When a defect pair of a magnesium-on-zirconium substitution and a chlorine-on-oxygen substitution in monoclinic zirconium oxide (charge -2, spin 1/2, on the O site with 3 Zr at a mean 2.09 Å, about C1 symmetry, nucleus: Cl with 1 Mg at 2.35 Å and 2 Zr at 2.48 to 2.53 Å, part of the defect, 2.48 Å from the atom with the most spin) is calculated with HSE06 (remark: the isotropic part lacks core polarization; in a test radical the isotropic part was over 25% off the all-electron value), the isotropic ³⁵Cl hyperfine coupling a is -1.28 MHz and the axial ³⁵Cl hyperfine coupling b (A∥ = a + 2b) is 0.62 MHz.